DFT results

DFT (r2SCAN) predicts that the tetragonal Nb2RuPtSn2(110) surface (I-42d) (terminated by Nb2RuPtSn2 over Nb2RuPtSn2) has a work function φ of 4.40 eV. DFT (r2SCAN) gives the (0001) surface of Zr5CN4 (R-3m) (ending in Zr over C) a work function φ of 4.43 eV. DFT (r2SCAN) predicts that the B2 TiCo(111) surface (terminated by Ti over Co) has a work function φ of 2.95 eV. DFT (r2SCAN) predicts that the (001) surface of CaCu4P3 (P4/mmm) (ending in half a plane of Ca over P) has a work function φ of 2.75 eV. DFT (r2SCAN) predicts that the (100) surface of V2Ru3Zn (P4/mmm) (ending in V2Zn over 3 Ru) has a work function φ of 3.87 eV. DFT (r2SCAN) gives the hexagonal TiPtGa(0001) surface (P63/mmc) (terminated by a half-occupied layer of Ti over PtGa) a work function φ of 3.59 eV. DFT (r2SCAN) predicts that the (110) surface of MnGa12 (Im-3m) (ending in Ga over Ga) has a work function φ of 4.55 eV. DFT (r2SCAN) gives the tetragonal YMnRuSi2(001) surface (I-4m2) (terminated by a half-occupied layer of Y over Si) a work function φ of 2.87 eV.